Computed values

With r2SCAN, we obtain for the (001) HgCd3Te4 surface [I-42m] a surface formation energy of 0.3 J/m².

With HSE06, we obtain for Ba3ScBi3 [Cmce] a theoretical min. direct gap of 1.24 eV.

Calculations on KSrBi2 [C2/m] with r2SCAN yield an enthalpy of formation of -0.7 eV per atom.

Calculations on Mg26ZnSe27 [Fm-3m] with B3LYP yield a net magnetic moment μ of 0.0 μ_B/atom.

With r2SCAN+rVV10, we obtain for TaMn3 [P3m1] a net magnetic moment μ of 0.0 μ_B/atom.

Calculations on VW2MnB4 [Pmm2] with r2SCAN yield a largest atomic magnetic moment of 2.57 Bohr magnetons, a saturation magnetisation μ_0M_s of 0.41 T, a Fermi-level spin polarization magnitude of 8 % and an energy of the lowest non-ferromagnetic order relative to the ferromagnetic state of 6 meV per magnetic atom.

Calculations on the (110) Ag2ZnGeTe4 surface [I-4] with RPBE (remark: relaxed again to a volume 13% larger than its try's) yield a RPBE ΔE_ads(*H) of 0.61 eV.

With r2SCANh, we obtain for Mg12HgZn23O36 [Cm] a V/N of 12 A^3/atom.